Calculated properties

tetragonal Lu2SbPO8 in #111 | HSE06 (remark: doubtful: it includes the strain energy of another functional's geometry) | formation energy referenced to the P4/nbm phases of LuPO4 and LuSbO4 40.97 meV/atom